Cu3AsS4 (I-42m), holes
functional: HSE06 + SOC
Seebeck coefficient at 600 K (doping 1e+18 per cm³): 661 μV/K
Seebeck coefficient at 600 K (doping 1e+19 per cm³): 477 μV/K
Seebeck coefficient at 600 K (doping 1e+20 per cm³): 282 μV/K
Seebeck coefficient at 600 K (doping 1e+21 per cm³): 111 μV/K

zinc metasilicate (Ibam), electrons in the conduction band
functional: r2SCAN + SOC
Seebeck coefficient at 600 K (doping 1e+18 per cm³): -480 μV/K
Seebeck coefficient at 600 K (doping 1e+19 per cm³): -284 μV/K
Seebeck coefficient at 600 K (doping 1e+20 per cm³): -114 μV/K

RhTeCl (C2/m), hole-type charge carriers
functional: r2SCAN + SOC
remark: The undoped crystal's own electrons and holes change the coefficient by 10 μV/K or more up to 10¹⁸ per cm³ at 600 K and up to 10¹⁹ at 900 K, and the second set's often at heavier doping and lower temperature too. Those values, of which some even have their sign reversed, hang on the gap, and on giving electrons and holes the same relaxation time. r2SCAN usually makes a gap too narrow. HSE06 gives these bands a gap of 1.63 eV
Seebeck coefficient at 600 K (doping 1e+18 per cm³): 705 μV/K
Seebeck coefficient at 600 K (doping 1e+19 per cm³): 520 μV/K
Seebeck coefficient at 600 K (doping 1e+20 per cm³): 324 μV/K
Seebeck coefficient at 600 K (doping 1e+21 per cm³): 140 μV/K

Ba₃SrN₂F₂ (Cm), electrons in the conduction band
functional: r2SCAN + SOC
Seebeck coefficient at 600 K (doping 1e+18 per cm³): -622 μV/K
Seebeck coefficient at 600 K (doping 1e+19 per cm³): -424 μV/K
Seebeck coefficient at 600 K (doping 1e+20 per cm³): -233 μV/K
Seebeck coefficient at 600 K (doping 1e+21 per cm³): -76 μV/K